First-principles data

Crystal  Space group  Case  Theory  Surface energy per unit area [J m⁻²]
WNiBe  Pnma  (210) surface, no spin  DFT (r2SCAN)  3.25